At the r2SCAN+SOC level, conduction-band electrons in La$_{2}$OSeF$_{2}$ [R$\bar{3}$m] shows a Seebeck coefficient at 900 K (doping 1e+18 per cm³) of -723 μV/K, a Seebeck coefficient at 900 K (doping 1e+19 per cm³) of -525 μV/K, a Seebeck coefficient at 900 K (doping 1e+20 per cm³) of -327 μV/K and a Seebeck coefficient at 900 K (doping 1e+21 per cm³) of -136 μV/K.
According to r²SCAN, La2ZnIrO6 [#14] has a mean phonon frequency of 291 cm-1, a Debye temperature of the mean phonon frequency of 559 K, a widest phonon gap of 33 cm-1, a zero point energy of 54.2 meV/atom and an isochoric specific heat at 298 K of 0.327 J/(g K).